Relaxed structures from a DFT study of these cases:
- a 2-atom Mn cluster on bare wurtzite ZnO(10-10)
- a single Mn adatom on bare wurtzite ZnO(10-10)
- a 3-atom Mn cluster on bare wurtzite ZnO(10-10)
- a 4-atom Mn cluster on bare wurtzite ZnO(10-10)
- a 5-atom Mn cluster on bare wurtzite ZnO(10-10)
- a 6-atom Mn cluster on bare wurtzite ZnO(10-10)

They can include metastable forms and reference structures, such as a clean host or a free molecule. Learned potentials proposed many of the starting structures, and made any amorphous part.

A slab (Mn2O64Zn64, net moment 9.7 μB), relaxed in r2SCAN+rVV10 with the first 64 atoms held:
130
Lattice="12.9027 0 0 0 10.3924 0 0 0 27.8" pbc="T T F"
O 1.607 1.972 2
O 4.833 1.972 2
O 8.059 1.972 2
O 11.284 1.972 2
O 1.607 7.168 2
O 4.833 7.168 2
O 8.059 7.168 2
O 11.284 7.168 2
Zn 1.607 0.163 2.344
Zn 4.833 0.163 2.344
Zn 8.059 0.163 2.344
Zn 11.284 0.163 2.344
Zn 1.607 5.359 2.344
Zn 4.833 5.359 2.344
Zn 8.059 5.359 2.344
Zn 11.284 5.359 2.344
Zn 3.22 2.578 2.815
Zn 6.446 2.578 2.815
Zn 9.671 2.578 2.815
Zn 12.897 2.578 2.815
Zn 3.22 7.774 2.815
Zn 6.446 7.774 2.815
Zn 9.671 7.774 2.815
Zn 12.897 7.774 2.815
O 3.22 4.541 2.964
O 6.446 4.541 2.964
O 9.671 4.541 2.964
O 12.897 4.541 2.964
O 3.22 9.737 2.964
O 6.446 9.737 2.964
O 9.671 9.737 2.964
O 12.897 9.737 2.964
O 3.22 1.941 4.765
O 6.446 1.941 4.765
O 9.671 1.941 4.765
O 12.897 1.941 4.765
O 3.22 7.137 4.765
O 6.446 7.137 4.765
O 9.671 7.137 4.765
O 12.897 7.137 4.765
Zn 3.22 5.179 4.878
Zn 6.446 5.179 4.878
Zn 9.671 5.179 4.878
Zn 12.897 5.179 4.878
Zn 3.22 10.376 4.878
Zn 6.446 10.376 4.878
Zn 9.671 10.376 4.878
Zn 12.897 10.376 4.878
Zn 1.607 2.556 5.675
Zn 4.833 2.556 5.675
Zn 8.059 2.556 5.675
Zn 11.284 2.556 5.675
Zn 1.607 7.752 5.675
Zn 4.833 7.752 5.675
Zn 8.059 7.752 5.675
Zn 11.284 7.752 5.675
O 1.607 4.53 5.758
O 4.833 4.53 5.758
O 8.059 4.53 5.758
O 11.284 4.53 5.758
O 1.607 9.726 5.758
O 4.833 9.726 5.758
O 8.059 9.726 5.758
O 11.284 9.726 5.758
O 1.599 1.937 7.585
O 4.841 1.937 7.585
O 8.023 1.933 7.562
O 11.32 1.933 7.562
Zn 7.989 5.197 7.579
Zn 11.353 5.197 7.579
O 1.586 7.136 7.584
O 4.855 7.136 7.584
O 8.052 7.157 7.565
O 11.29 7.157 7.565
Zn 8.005 10.358 7.605
Zn 11.337 10.358 7.605
Zn 1.6 5.156 7.653
Zn 4.84 5.156 7.653
Zn 1.604 10.344 7.656
Zn 4.836 10.344 7.656
O 9.671 4.469 8.319
Zn 9.671 2.512 8.373
Zn 3.22 2.593 8.447
Zn 3.22 7.76 8.448
Zn 9.671 7.845 8.431
Zn 0 2.58 8.485
Zn 6.439 2.58 8.485
Zn 6.464 7.806 8.487
Zn 12.879 7.807 8.485
O 9.671 9.805 8.489
O 3.22 4.556 8.586
O 6.47 4.551 8.63
O 12.872 4.551 8.629
O 3.22 9.728 8.583
O 6.458 9.77 8.637
O 12.884 9.77 8.636
Zn 9.67 5.217 10.023
Zn 9.671 0.071 10.305
O 9.671 7.143 10.252
O 3.22 1.961 10.379
O 6.529 1.974 10.446
O 9.671 2.05 10.363
O 12.814 1.974 10.446
O 3.22 7.147 10.397
O 6.448 7.192 10.398
O 12.895 7.192 10.395
Zn 3.22 5.172 10.542
Zn 6.453 5.237 10.54
Zn 12.889 5.237 10.539
Zn 3.22 10.386 10.517
Zn 6.542 10.367 10.58
Zn 12.801 10.367 10.58
Zn 1.592 2.743 10.993
Zn 4.848 2.742 10.993
Zn 8.078 2.912 11.008
Zn 11.264 2.913 11.008
Zn 1.622 8.006 10.991
Zn 4.818 8.007 10.991
O 1.573 4.563 11.346
O 4.867 4.562 11.346
O 1.569 9.821 11.343
O 4.871 9.822 11.343
O 8.241 4.763 11.39
O 11.101 4.764 11.39
Zn 8.012 7.72 11.37
Zn 11.33 7.72 11.366
O 8.216 9.744 11.433
O 11.126 9.743 11.432
Mn 9.673 5.998 12.444
Mn 9.671 9.014 12.682

A slab (Mn2O64Zn64), relaxed in r2SCAN+rVV10 with the first 64 atoms held:
130
Lattice="12.9027 0 0 0 10.3924 0 0 0 27.8" pbc="T T F"
O 1.607 1.972 2
O 4.833 1.972 2
O 8.059 1.972 2
O 11.284 1.972 2
O 1.607 7.168 2
O 4.833 7.168 2
O 8.059 7.168 2
O 11.284 7.168 2
Zn 1.607 0.163 2.344
Zn 4.833 0.163 2.344
Zn 8.059 0.163 2.344
Zn 11.284 0.163 2.344
Zn 1.607 5.359 2.344
Zn 4.833 5.359 2.344
Zn 8.059 5.359 2.344
Zn 11.284 5.359 2.344
Zn 3.22 2.578 2.815
Zn 6.446 2.578 2.815
Zn 9.671 2.578 2.815
Zn 12.897 2.578 2.815
Zn 3.22 7.774 2.815
Zn 6.446 7.774 2.815
Zn 9.671 7.774 2.815
Zn 12.897 7.774 2.815
O 3.22 4.541 2.964
O 6.446 4.541 2.964
O 9.671 4.541 2.964
O 12.897 4.541 2.964
O 3.22 9.737 2.964
O 6.446 9.737 2.964
O 9.671 9.737 2.964
O 12.897 9.737 2.964
O 3.22 1.941 4.765
O 6.446 1.941 4.765
O 9.671 1.941 4.765
O 12.897 1.941 4.765
O 3.22 7.137 4.765
O 6.446 7.137 4.765
O 9.671 7.137 4.765
O 12.897 7.137 4.765
Zn 3.22 5.179 4.878
Zn 6.446 5.179 4.878
Zn 9.671 5.179 4.878
Zn 12.897 5.179 4.878
Zn 3.22 10.376 4.878
Zn 6.446 10.376 4.878
Zn 9.671 10.376 4.878
Zn 12.897 10.376 4.878
Zn 1.607 2.556 5.675
Zn 4.833 2.556 5.675
Zn 8.059 2.556 5.675
Zn 11.284 2.556 5.675
Zn 1.607 7.752 5.675
Zn 4.833 7.752 5.675
Zn 8.059 7.752 5.675
Zn 11.284 7.752 5.675
O 1.607 4.53 5.758
O 4.833 4.53 5.758
O 8.059 4.53 5.758
O 11.284 4.53 5.758
O 1.607 9.726 5.758
O 4.833 9.726 5.758
O 8.059 9.726 5.758
O 11.284 9.726 5.758
O 1.616 1.936 7.557
O 4.843 1.934 7.559
O 8.048 1.934 7.558
O 11.276 1.936 7.557
Zn 1.606 5.177 7.621
Zn 4.833 5.168 7.643
Zn 8.059 5.168 7.642
Zn 11.286 5.177 7.621
O 1.586 7.134 7.557
O 4.815 7.135 7.57
O 8.076 7.135 7.57
O 11.305 7.133 7.557
Zn 1.617 10.345 7.634
Zn 4.843 10.342 7.64
Zn 8.047 10.342 7.639
Zn 11.275 10.344 7.634
Zn 12.897 2.525 8.434
Zn 3.231 2.56 8.435
Zn 6.446 2.595 8.442
Zn 9.66 2.558 8.435
Zn 3.178 7.787 8.481
Zn 6.445 7.757 8.455
Zn 9.713 7.789 8.48
Zn 12.897 7.815 8.518
O 3.228 9.748 8.538
O 9.662 9.75 8.537
O 12.897 9.774 8.524
O 3.204 4.526 8.561
O 9.688 4.524 8.56
O 12.897 4.498 8.55
O 6.446 4.554 8.582
O 6.445 9.721 8.554
Zn 12.895 5.256 10.345
O 3.226 1.925 10.355
O 6.448 1.945 10.352
O 9.663 1.925 10.356
O 12.898 1.907 10.367
Zn 3.265 5.218 10.434
Zn 9.628 5.217 10.431
O 6.444 7.137 10.384
O 9.69 7.149 10.354
O 3.2 7.151 10.357
O 12.896 7.174 10.357
Zn 6.446 5.18 10.548
Zn 12.896 10.245 10.495
Zn 3.196 10.309 10.493
Zn 9.692 10.309 10.494
Zn 6.446 10.361 10.494
Zn 1.611 2.677 10.958
Zn 4.836 2.739 10.977
Zn 8.056 2.745 10.98
Zn 11.28 2.674 10.957
Zn 4.809 7.963 10.978
Zn 8.082 7.959 10.979
O 4.807 4.551 11.347
O 1.61 9.698 11.296
O 11.28 9.698 11.293
O 4.835 9.778 11.317
O 8.055 9.774 11.318
O 1.591 4.529 11.372
O 11.301 4.527 11.37
O 8.087 4.556 11.35
Zn 1.591 7.817 11.461
Zn 11.295 7.817 11.464
Mn 1.375 5.689 12.964
Mn 11.516 5.691 12.962

A slab (Mn2O64Zn64, net moment 8.4 μB), relaxed in PBEsol with the first 64 atoms held:
130
Lattice="12.9027 0 0 0 10.3924 0 0 0 27.8" pbc="T T F"
O 1.607 1.972 2
O 4.833 1.972 2
O 8.059 1.972 2
O 11.284 1.972 2
O 1.607 7.168 2
O 4.833 7.168 2
O 8.059 7.168 2
O 11.284 7.168 2
Zn 1.607 0.163 2.344
Zn 4.833 0.163 2.344
Zn 8.059 0.163 2.344
Zn 11.284 0.163 2.344
Zn 1.607 5.359 2.344
Zn 4.833 5.359 2.344
Zn 8.059 5.359 2.344
Zn 11.284 5.359 2.344
Zn 3.22 2.578 2.815
Zn 6.446 2.578 2.815
Zn 9.671 2.578 2.815
Zn 12.897 2.578 2.815
Zn 3.22 7.774 2.815
Zn 6.446 7.774 2.815
Zn 9.671 7.774 2.815
Zn 12.897 7.774 2.815
O 3.22 4.541 2.964
O 6.446 4.541 2.964
O 9.671 4.541 2.964
O 12.897 4.541 2.964
O 3.22 9.737 2.964
O 6.446 9.737 2.964
O 9.671 9.737 2.964
O 12.897 9.737 2.964
O 3.22 1.941 4.765
O 6.446 1.941 4.765
O 9.671 1.941 4.765
O 12.897 1.941 4.765
O 3.22 7.137 4.765
O 6.446 7.137 4.765
O 9.671 7.137 4.765
O 12.897 7.137 4.765
Zn 3.22 5.179 4.878
Zn 6.446 5.179 4.878
Zn 9.671 5.179 4.878
Zn 12.897 5.179 4.878
Zn 3.22 10.376 4.878
Zn 6.446 10.376 4.878
Zn 9.671 10.376 4.878
Zn 12.897 10.376 4.878
Zn 1.607 2.556 5.675
Zn 4.833 2.556 5.675
Zn 8.059 2.556 5.675
Zn 11.284 2.556 5.675
Zn 1.607 7.752 5.675
Zn 4.833 7.752 5.675
Zn 8.059 7.752 5.675
Zn 11.284 7.752 5.675
O 1.607 4.53 5.758
O 4.833 4.53 5.758
O 8.059 4.53 5.758
O 11.284 4.53 5.758
O 1.607 9.726 5.758
O 4.833 9.726 5.758
O 8.059 9.726 5.758
O 11.284 9.726 5.758
O 1.598 1.937 7.59
O 4.842 1.937 7.591
O 8.024 1.933 7.569
O 11.319 1.933 7.569
Zn 7.988 5.195 7.584
Zn 11.355 5.195 7.584
O 1.587 7.137 7.59
O 4.853 7.137 7.59
O 8.045 7.156 7.566
O 11.297 7.156 7.566
Zn 8.005 10.357 7.61
Zn 11.338 10.357 7.61
Zn 1.602 5.156 7.655
Zn 4.838 5.156 7.655
Zn 1.603 10.343 7.661
Zn 4.836 10.343 7.661
O 9.671 4.463 8.325
Zn 9.671 2.505 8.392
Zn 9.671 7.845 8.417
Zn -0.001 2.58 8.496
Zn 3.22 2.592 8.456
Zn 6.441 2.58 8.496
Zn 3.22 7.764 8.458
Zn 6.461 7.807 8.497
Zn 12.881 7.807 8.498
O 9.671 9.807 8.504
O 3.22 4.557 8.598
O 6.468 4.552 8.64
O 12.874 4.552 8.64
O 3.22 9.732 8.596
O 6.459 9.772 8.651
O 12.883 9.772 8.651
Zn 9.671 5.208 10.031
O 9.671 7.134 10.23
Zn 9.671 0.064 10.326
O 3.22 1.958 10.394
O 9.671 2.045 10.393
O 3.22 7.145 10.412
O 6.445 7.192 10.414
O 12.896 7.191 10.416
O 6.531 1.974 10.467
O 12.812 1.974 10.467
Zn 3.22 10.385 10.536
Zn 3.22 5.172 10.558
Zn 6.446 5.237 10.553
Zn 12.897 5.236 10.553
Zn 6.539 10.367 10.6
Zn 12.804 10.368 10.6
Zn 1.593 2.758 10.987
Zn 4.847 2.758 10.987
Zn 8.078 2.932 11.013
Zn 11.264 2.931 11.013
Zn 1.624 8.022 10.989
Zn 4.815 8.022 10.988
O 1.575 4.57 11.377
O 4.865 4.57 11.377
O 8.239 4.782 11.42
O 11.105 4.78 11.419
Zn 8.027 7.704 11.369
Zn 11.316 7.706 11.369
O 1.57 9.829 11.374
O 4.87 9.829 11.374
O 8.211 9.735 11.46
O 11.13 9.737 11.46
Mn 9.675 6.014 12.417
Mn 9.671 8.993 12.648

A slab (Mn2O64Zn64, net moment 8.4 μB), relaxed in rev-vdW-DF2 with the first 64 atoms held:
130
Lattice="12.9027 0 0 0 10.3924 0 0 0 27.8" pbc="T T F"
O 1.607 1.972 2
O 4.833 1.972 2
O 8.059 1.972 2
O 11.284 1.972 2
O 1.607 7.168 2
O 4.833 7.168 2
O 8.059 7.168 2
O 11.284 7.168 2
Zn 1.607 0.163 2.344
Zn 4.833 0.163 2.344
Zn 8.059 0.163 2.344
Zn 11.284 0.163 2.344
Zn 1.607 5.359 2.344
Zn 4.833 5.359 2.344
Zn 8.059 5.359 2.344
Zn 11.284 5.359 2.344
Zn 3.22 2.578 2.815
Zn 6.446 2.578 2.815
Zn 9.671 2.578 2.815
Zn 12.897 2.578 2.815
Zn 3.22 7.774 2.815
Zn 6.446 7.774 2.815
Zn 9.671 7.774 2.815
Zn 12.897 7.774 2.815
O 3.22 4.541 2.964
O 6.446 4.541 2.964
O 9.671 4.541 2.964
O 12.897 4.541 2.964
O 3.22 9.737 2.964
O 6.446 9.737 2.964
O 9.671 9.737 2.964
O 12.897 9.737 2.964
O 3.22 1.941 4.765
O 6.446 1.941 4.765
O 9.671 1.941 4.765
O 12.897 1.941 4.765
O 3.22 7.137 4.765
O 6.446 7.137 4.765
O 9.671 7.137 4.765
O 12.897 7.137 4.765
Zn 3.22 5.179 4.878
Zn 6.446 5.179 4.878
Zn 9.671 5.179 4.878
Zn 12.897 5.179 4.878
Zn 3.22 10.376 4.878
Zn 6.446 10.376 4.878
Zn 9.671 10.376 4.878
Zn 12.897 10.376 4.878
Zn 1.607 2.556 5.675
Zn 4.833 2.556 5.675
Zn 8.059 2.556 5.675
Zn 11.284 2.556 5.675
Zn 1.607 7.752 5.675
Zn 4.833 7.752 5.675
Zn 8.059 7.752 5.675
Zn 11.284 7.752 5.675
O 1.607 4.53 5.758
O 4.833 4.53 5.758
O 8.059 4.53 5.758
O 11.284 4.53 5.758
O 1.607 9.726 5.758
O 4.833 9.726 5.758
O 8.059 9.726 5.758
O 11.284 9.726 5.758
O 1.599 1.937 7.611
O 4.841 1.937 7.611
O 8.022 1.933 7.587
O 11.321 1.933 7.587
Zn 7.99 5.18 7.61
Zn 11.352 5.18 7.61
O 1.586 7.137 7.613
O 4.854 7.138 7.613
O 8.044 7.153 7.584
O 11.298 7.153 7.584
Zn 8.002 10.346 7.634
Zn 11.34 10.346 7.634
Zn 1.603 5.146 7.683
Zn 4.837 5.146 7.682
Zn 1.604 10.333 7.688
Zn 4.836 10.333 7.688
Zn 9.671 2.493 8.446
O 9.671 4.465 8.394
Zn 3.22 2.575 8.518
Zn 3.22 7.748 8.521
Zn 9.671 7.823 8.475
Zn 0 2.563 8.556
Zn 6.44 2.564 8.556
Zn 6.464 7.788 8.561
Zn 12.879 7.788 8.561
O 9.671 9.8 8.552
O 6.468 4.549 8.695
O 12.875 4.549 8.695
O 3.22 4.553 8.658
O 3.22 9.729 8.653
O 6.459 9.766 8.708
O 12.883 9.767 8.707
Zn 9.671 5.196 10.123
O 9.671 7.134 10.306
Zn 9.672 0.027 10.394
O 3.22 1.946 10.471
O 6.526 1.959 10.537
O 9.672 2.023 10.452
O 12.816 1.958 10.537
O 3.22 7.136 10.489
O 6.461 7.179 10.496
O 12.883 7.18 10.495
Zn 3.22 5.151 10.639
Zn 6.446 5.212 10.627
Zn 12.896 5.213 10.627
Zn 3.22 10.36 10.614
Zn 6.537 10.342 10.68
Zn 12.806 10.342 10.68
Zn 1.594 2.721 11.146
Zn 4.846 2.721 11.146
Zn 1.616 7.977 11.144
Zn 4.825 7.977 11.144
Zn 8.083 2.877 11.163
Zn 11.26 2.878 11.163
O 1.573 4.556 11.493
O 4.867 4.556 11.494
O 8.24 4.748 11.533
O 11.102 4.749 11.534
Zn 8.043 7.673 11.497
Zn 11.3 7.671 11.499
O 1.571 9.808 11.491
O 4.869 9.807 11.491
O 8.217 9.73 11.574
O 11.126 9.729 11.574
Mn 9.671 5.944 12.576
Mn 9.671 9.018 12.796

A slab (Mn3O64Zn64, net moment 15 μB), relaxed in r2SCAN+rVV10 with the first 64 atoms held:
131
Lattice="12.9027 0 0 0 10.3924 0 0 0 27.8" pbc="T T F"
O 1.607 1.972 2
O 4.833 1.972 2
O 8.059 1.972 2
O 11.284 1.972 2
O 1.607 7.168 2
O 4.833 7.168 2
O 8.059 7.168 2
O 11.284 7.168 2
Zn 1.607 0.163 2.344
Zn 4.833 0.163 2.344
Zn 8.059 0.163 2.344
Zn 11.284 0.163 2.344
Zn 1.607 5.359 2.344
Zn 4.833 5.359 2.344
Zn 8.059 5.359 2.344
Zn 11.284 5.359 2.344
Zn 3.22 2.578 2.815
Zn 6.446 2.578 2.815
Zn 9.671 2.578 2.815
Zn 12.897 2.578 2.815
Zn 3.22 7.774 2.815
Zn 6.446 7.774 2.815
Zn 9.671 7.774 2.815
Zn 12.897 7.774 2.815
O 3.22 4.541 2.964
O 6.446 4.541 2.964
O 9.671 4.541 2.964
O 12.897 4.541 2.964
O 3.22 9.737 2.964
O 6.446 9.737 2.964
O 9.671 9.737 2.964
O 12.897 9.737 2.964
O 3.22 1.941 4.765
O 6.446 1.941 4.765
O 9.671 1.941 4.765
O 12.897 1.941 4.765
O 3.22 7.137 4.765
O 6.446 7.137 4.765
O 9.671 7.137 4.765
O 12.897 7.137 4.765
Zn 3.22 5.179 4.878
Zn 6.446 5.179 4.878
Zn 9.671 5.179 4.878
Zn 12.897 5.179 4.878
Zn 3.22 10.376 4.878
Zn 6.446 10.376 4.878
Zn 9.671 10.376 4.878
Zn 12.897 10.376 4.878
Zn 1.607 2.556 5.675
Zn 4.833 2.556 5.675
Zn 8.059 2.556 5.675
Zn 11.284 2.556 5.675
Zn 1.607 7.752 5.675
Zn 4.833 7.752 5.675
Zn 8.059 7.752 5.675
Zn 11.284 7.752 5.675
O 1.607 4.53 5.758
O 4.833 4.53 5.758
O 8.059 4.53 5.758
O 11.284 4.53 5.758
O 1.607 9.726 5.758
O 4.833 9.726 5.758
O 8.059 9.726 5.758
O 11.284 9.726 5.758
O 11.325 7.112 7.537
O 1.571 1.944 7.588
O 4.831 1.936 7.574
O 8.046 1.949 7.555
O 11.288 1.958 7.551
Zn 1.614 5.166 7.641
Zn 8.039 5.156 7.617
Zn 11.322 5.153 7.615
O 1.586 7.146 7.58
O 4.843 7.133 7.589
O 8.047 7.119 7.557
Zn 7.998 10.379 7.59
Zn 11.342 10.391 7.579
Zn 4.846 5.151 7.66
Zn 4.836 10.346 7.655
Zn 1.592 10.355 7.659
O 9.669 9.644 8.3
Zn 9.673 2.615 8.43
Zn 9.706 7.681 8.424
Zn 3.201 2.573 8.45
Zn 6.449 2.6 8.455
Zn 12.857 2.563 8.534
O 9.679 4.575 8.533
Zn 6.464 7.749 8.485
Zn 3.208 7.78 8.452
Zn 12.867 7.812 8.502
O -0.001 4.536 8.575
O 3.226 4.542 8.575
O 6.472 4.564 8.627
O 3.217 9.745 8.571
O 6.463 9.719 8.602
O 12.868 9.784 8.623
Zn 9.752 10.293 10.043
O 9.687 1.865 10.224
O 6.413 1.94 10.34
O 9.705 7.189 10.347
O 3.186 1.953 10.39
Zn 0.013 5.246 10.431
Zn 9.668 5.22 10.375
O 3.211 7.148 10.385
O 12.817 7.214 10.388
O 12.794 1.981 10.458
Zn 3.231 5.176 10.523
O 6.544 7.135 10.452
Zn 3.207 10.365 10.528
Zn 6.459 10.372 10.517
Zn 6.559 5.134 10.58
Zn 12.816 10.387 10.579
Zn 1.549 2.768 10.984
Zn 4.808 2.776 10.969
Zn 4.856 7.914 10.968
Zn 1.566 7.958 10.987
Zn 8.141 8.036 11.019
Zn 8.039 2.39 11.237
O 1.581 4.593 11.324
O 4.885 4.589 11.327
O 4.855 9.736 11.31
O 1.563 9.783 11.326
O 8.209 4.418 11.449
O 11.275 4.582 11.371
O 8.228 9.905 11.357
O 11.086 9.853 11.43
Zn 11.203 2.58 11.455
Zn 11.261 7.871 11.565
Mn 9.698 0.65 12.459
Mn 9.24 3.612 13.003
Mn 11.216 5.729 12.998

A slab (Mn3O64Zn64, net moment 5 μB), relaxed in r2SCAN+rVV10 with the first 64 atoms held:
131
Lattice="12.9027 0 0 0 10.3924 0 0 0 27.8" pbc="T T F"
O 1.607 1.972 2
O 4.833 1.972 2
O 8.059 1.972 2
O 11.284 1.972 2
O 1.607 7.168 2
O 4.833 7.168 2
O 8.059 7.168 2
O 11.284 7.168 2
Zn 1.607 0.163 2.344
Zn 4.833 0.163 2.344
Zn 8.059 0.163 2.344
Zn 11.284 0.163 2.344
Zn 1.607 5.359 2.344
Zn 4.833 5.359 2.344
Zn 8.059 5.359 2.344
Zn 11.284 5.359 2.344
Zn 3.22 2.578 2.815
Zn 6.446 2.578 2.815
Zn 9.671 2.578 2.815
Zn 12.897 2.578 2.815
Zn 3.22 7.774 2.815
Zn 6.446 7.774 2.815
Zn 9.671 7.774 2.815
Zn 12.897 7.774 2.815
O 3.22 4.541 2.964
O 6.446 4.541 2.964
O 9.671 4.541 2.964
O 12.897 4.541 2.964
O 3.22 9.737 2.964
O 6.446 9.737 2.964
O 9.671 9.737 2.964
O 12.897 9.737 2.964
O 3.22 1.941 4.765
O 6.446 1.941 4.765
O 9.671 1.941 4.765
O 12.897 1.941 4.765
O 3.22 7.137 4.765
O 6.446 7.137 4.765
O 9.671 7.137 4.765
O 12.897 7.137 4.765
Zn 3.22 5.179 4.878
Zn 6.446 5.179 4.878
Zn 9.671 5.179 4.878
Zn 12.897 5.179 4.878
Zn 3.22 10.376 4.878
Zn 6.446 10.376 4.878
Zn 9.671 10.376 4.878
Zn 12.897 10.376 4.878
Zn 1.607 2.556 5.675
Zn 4.833 2.556 5.675
Zn 8.059 2.556 5.675
Zn 11.284 2.556 5.675
Zn 1.607 7.752 5.675
Zn 4.833 7.752 5.675
Zn 8.059 7.752 5.675
Zn 11.284 7.752 5.675
O 1.607 4.53 5.758
O 4.833 4.53 5.758
O 8.059 4.53 5.758
O 11.284 4.53 5.758
O 1.607 9.726 5.758
O 4.833 9.726 5.758
O 8.059 9.726 5.758
O 11.284 9.726 5.758
O 11.284 1.93 7.539
O 11.284 7.129 7.541
O 1.592 1.942 7.568
O 4.833 1.938 7.576
O 8.075 1.942 7.568
Zn 1.617 5.158 7.631
Zn 8.049 5.158 7.633
Zn 11.284 5.165 7.612
O 1.599 7.133 7.563
O 4.833 7.126 7.566
O 8.068 7.133 7.563
Zn 1.613 10.363 7.634
Zn 8.053 10.363 7.634
Zn 11.284 10.363 7.618
Zn 4.833 5.145 7.654
Zn 4.833 10.351 7.652
Zn 3.214 7.775 8.441
Zn 6.452 7.775 8.442
Zn 3.205 2.575 8.457
Zn 6.461 2.574 8.457
Zn 9.708 2.563 8.489
Zn 12.86 2.561 8.489
O 9.68 4.533 8.524
O 12.889 4.532 8.52
Zn 9.697 7.774 8.455
Zn 12.872 7.775 8.454
O 9.678 9.735 8.538
O 12.89 9.737 8.538
O 3.213 4.538 8.572
O 6.452 4.538 8.572
O 3.213 9.737 8.569
O 6.453 9.737 8.569
O 9.703 7.115 10.327
O 12.867 7.115 10.325
Zn 9.668 0 10.415
Zn 12.9 0.001 10.415
O 3.196 1.948 10.385
O 6.47 1.947 10.384
O 9.727 1.958 10.366
O 12.842 1.959 10.366
Zn 0.009 5.136 10.387
Zn 9.658 5.136 10.394
O 3.208 7.135 10.364
O 6.458 7.135 10.364
Zn 3.2 5.164 10.526
Zn 6.465 5.163 10.526
Zn 3.197 10.369 10.525
Zn 6.468 10.368 10.524
Zn 1.569 7.941 10.941
Zn 8.097 7.94 10.941
Zn 1.553 2.739 11.001
Zn 4.833 2.75 10.966
Zn 8.114 2.737 11.003
Zn 4.833 7.953 10.952
O 1.564 4.568 11.347
O 4.832 4.564 11.318
O 8.1 4.566 11.346
O 11.285 9.664 11.327
O 1.56 9.751 11.33
O 4.833 9.764 11.311
O 8.106 9.751 11.329
O 11.286 4.477 11.378
Zn 11.286 7.712 11.386
Zn 11.283 2.459 11.628
Mn 11.305 5.636 12.883
Mn 11.283 0.235 13.068
Mn 11.294 8.126 14.293

A slab (Mn3O64Zn64, net moment 3 μB), relaxed in r2SCAN+rVV10 with the first 64 atoms held:
131
Lattice="12.9027 0 0 0 10.3924 0 0 0 27.8" pbc="T T F"
O 1.607 1.972 2
O 4.833 1.972 2
O 8.059 1.972 2
O 11.284 1.972 2
O 1.607 7.168 2
O 4.833 7.168 2
O 8.059 7.168 2
O 11.284 7.168 2
Zn 1.607 0.163 2.344
Zn 4.833 0.163 2.344
Zn 8.059 0.163 2.344
Zn 11.284 0.163 2.344
Zn 1.607 5.359 2.344
Zn 4.833 5.359 2.344
Zn 8.059 5.359 2.344
Zn 11.284 5.359 2.344
Zn 3.22 2.578 2.815
Zn 6.446 2.578 2.815
Zn 9.671 2.578 2.815
Zn 12.897 2.578 2.815
Zn 3.22 7.774 2.815
Zn 6.446 7.774 2.815
Zn 9.671 7.774 2.815
Zn 12.897 7.774 2.815
O 3.22 4.541 2.964
O 6.446 4.541 2.964
O 9.671 4.541 2.964
O 12.897 4.541 2.964
O 3.22 9.737 2.964
O 6.446 9.737 2.964
O 9.671 9.737 2.964
O 12.897 9.737 2.964
O 3.22 1.941 4.765
O 6.446 1.941 4.765
O 9.671 1.941 4.765
O 12.897 1.941 4.765
O 3.22 7.137 4.765
O 6.446 7.137 4.765
O 9.671 7.137 4.765
O 12.897 7.137 4.765
Zn 3.22 5.179 4.878
Zn 6.446 5.179 4.878
Zn 9.671 5.179 4.878
Zn 12.897 5.179 4.878
Zn 3.22 10.376 4.878
Zn 6.446 10.376 4.878
Zn 9.671 10.376 4.878
Zn 12.897 10.376 4.878
Zn 1.607 2.556 5.675
Zn 4.833 2.556 5.675
Zn 8.059 2.556 5.675
Zn 11.284 2.556 5.675
Zn 1.607 7.752 5.675
Zn 4.833 7.752 5.675
Zn 8.059 7.752 5.675
Zn 11.284 7.752 5.675
O 1.607 4.53 5.758
O 4.833 4.53 5.758
O 8.059 4.53 5.758
O 11.284 4.53 5.758
O 1.607 9.726 5.758
O 4.833 9.726 5.758
O 8.059 9.726 5.758
O 11.284 9.726 5.758
O 1.617 1.947 7.572
O 4.848 1.941 7.555
O 8.043 1.941 7.555
O 11.275 1.947 7.572
Zn 1.598 5.146 7.64
Zn 11.294 5.147 7.639
Zn 4.832 5.154 7.629
Zn 8.059 5.154 7.629
O 1.604 7.122 7.559
O 4.831 7.126 7.557
O 8.06 7.126 7.558
O 11.288 7.123 7.559
Zn 1.605 10.365 7.639
Zn 4.833 10.365 7.634
Zn 8.058 10.365 7.634
Zn 11.286 10.365 7.639
Zn 3.217 7.782 8.429
Zn 6.446 7.777 8.43
Zn 9.675 7.782 8.429
Zn 12.897 7.777 8.442
Zn 3.253 2.571 8.469
Zn 6.445 2.574 8.501
Zn 9.638 2.572 8.468
Zn 12.897 2.577 8.457
O 3.224 4.539 8.547
O 9.668 4.539 8.547
O 3.221 9.736 8.545
O 6.446 9.73 8.539
O 9.67 9.737 8.545
O 6.446 4.546 8.554
O 12.897 4.539 8.576
O 12.897 9.737 8.555
O 3.217 7.133 10.344
O 6.446 7.116 10.341
O 9.676 7.134 10.344
O 3.25 1.948 10.356
O 9.64 1.949 10.356
O 6.445 1.97 10.361
O 12.897 1.958 10.38
Zn 6.445 5.137 10.434
Zn 3.18 5.161 10.442
Zn 9.713 5.163 10.44
O 12.897 7.121 10.357
Zn 12.896 5.153 10.534
Zn 3.214 10.371 10.486
Zn 6.446 10.389 10.46
Zn 9.676 10.372 10.486
Zn 12.897 10.384 10.503
Zn 1.636 2.736 11.001
Zn 11.254 2.736 11.001
Zn 1.604 7.957 10.96
Zn 4.837 7.953 10.952
Zn 8.055 7.952 10.952
Zn 11.289 7.959 10.96
O 1.607 9.763 11.315
O 4.84 9.765 11.307
O 8.051 9.764 11.307
O 11.283 9.765 11.315
Zn 4.829 2.41 11.397
Zn 8.061 2.417 11.393
O 1.618 4.555 11.351
O 11.273 4.555 11.352
O 4.812 4.651 11.354
O 8.081 4.652 11.353
Mn 5.039 4.111 13.166
Mn 7.868 4.115 13.168
Mn 6.455 2.104 13.954
